Simulation summary

We ran RPBE on the F-doped coincidence interface between Ru(0001) and Ti(0001) (interfacial solute density of one atom per 1.01 nm², 16:13 surface cells in coincidence at 13.9°, titanium layer strained by 2.2% and 2.2%) (remark: not checked against measurements; an idealized interface, with no sites tried inside the Ti; a lower structure may exist; a lower, rearranged form isn't counted) and found that its segregation energy from a substitutional site in bulk Ru (negative if bound) (most stable site) is -5.09 eV. We ran r2SCAN on hcp Ru (112̄1)[11̄00] symmetric tilt grain boundary containing Nb (solute swapped for a Ru atom 3.2 Å from the plane of the boundary, one per 0.84 nm² of boundary area) (remark: this method missed its lab check) and found that its segregation energy from a substitutional site in bulk Ru (negative if bound) is -0.07 eV.